Calculated properties

reaction Ir(hfac)* → Ir* + hfac* on Ir(211), hfac: hexafluoroacetylacetonate
functional: rev-vdW-DF2
remark: the barrier may be too low, as DFT didn't follow the whole path
Ir-O bond length in the transition state (breaking bond): 3.53 Å
absolute value of the transition-state imaginary frequency, frozen slab: 34 cm⁻¹
q_ads(TS), net Bader charge: -0.81 e
change in forward activation energy on including zero-point energy: -0.01 eV